DFT results

HSE06 gives the (100) surface of Ti2PtNi2 (P4/mbm) (10.1 Å film) a calculated energy band gap of 0.00 eV. HSEsol predicts that Ru4TiSi3 (Pmmm) has a calculated energy band gap of 0.00 eV. HSE06 predicts that a (001)-oriented LaCa4Se5 surface (I4/mmm) (film thickness 14.8 Å) has a calculated energy band gap of 0.00 eV. HSE06 predicts that NiTiHfSi3 (Amm2) has a calculated energy band gap of 0.00 eV. HSE06 predicts that ordered Sn0.75Si0.25Se2 (C222) has a calculated energy band gap of 0.89 eV. PBEsol predicts that Sr6N2OF3 (C2/m) has a calculated energy band gap of 0.00 eV. PBEsol gives a (010)-oriented Pd3La3Ge surface (Imm2) (film thickness 8.6 Å) a calculated energy band gap of 0.00 eV. AM05 predicts that the (100) surface of ZrAuAl2 (Cmcm) (10.2 Å film) has a calculated energy band gap of 0.00 eV.